| crystal | space group | case | method | remark | DOS within ~0.4 eV of E_F [states/eV per atom] |
|---|---|---|---|---|---|
| La2Cu2O5 | #12 | - | PBEsol | - | 0.234 |
| NbMoSn4 | #140 | Al-for-Sn substitution (AlSn), with 12.5% aluminum | HSE06 | doubtful: this method may have relaxed the cell to another structure than the given one | 0.420 |
| In5Sn2Bi4 | #10 | - | PBEsol | - | 0.502 |
| ordered SrRhGe0.5Si0.5 | #99 | neutral vacant Rh site (VRh), simulation box of 24 atoms | vdW-DF3-opt2 | - | 0.607 |
| Ti4Pt3 | R-3 | - | HSE06 | - | 0.691 |
| Al2NP | #115 | neutral native P interstitial (P_i), simulation box of 32 atoms | rMS-RPBEl | doubtful: the average over energy may be far from the value at the Fermi level itself, and can even change the other way | 0.107 |
| B2 VRu | - | - | mBEEF | - | 1.516 |
| titanium arsenide | #198 | - | PBEsol | - | 0.498 |
| TaW3S7Se | #6 | neutral vacant W site (VW) (next to 4 S and 2 Se), simulation box of 24 atoms | TASK | - | 0.325 |
| RuAl6 | #63 | Fe-for-Ru substitution (FeRu), 1 out of 4 | r²SCAN | - | 0.271 |
| Ca2YAu2AgIn3 | #8 | - | PBEsol | - | 0.500 |
| V8GaC4 | P-1 | neutral C vacancy (site 2 of 2), 26-atom cell | r²SCAN | - | 0.736 |
| LaAg9Zn3 | P-1 | neutral Zn interstitial, 26-atom cell | r²SCAN | - | 0.359 |
| BaSrPtGe | #160 | Ga-for-Ge substitution (GaGe), 1 out of 7 | HSE06 | - | 0.594 |
| Lu2Ir2O7 pyrochlore | - | N-for-O substitution (NO) (next to 4 Lu), 1 out of 28 | HSE06 | - | 0.267 |
| Ti3Mn5In | Imm2 | - | r²SCAN | - | 0.808 |